| formula | space group | method | remark | energy relative to the composition-weighted average of BaMg₂S₃ and BaMg₂Te₃ in their Immm forms [meV atom⁻¹] |
|---|---|---|---|---|
| ordered BaMg₂Te₂.₅S₀.₅ | C2 | rVV10+SOC | doubtful: it includes the strain energy of another functional's geometry | 16.54 |
| BaMg₂TeS₂ | Immm | HSE06 | - | 13.47 |